PBEsol gives Mo₅RuAl₂ (space group P4̄m2, no. 115) (-0.8% biaxial strain parallel to (110)) a lattice parameter along the a axis of 4.887 Å, a c lattice constant of 4.877 Å, a density of 9.050 g cm⁻³, an average nearest-neighbor distance of 2.505 Å, a smallest first-neighbour distance of aluminum of 2.710 Å and a longest center-to-vertex distance in the Al coordination polyhedron of 2.750 Å.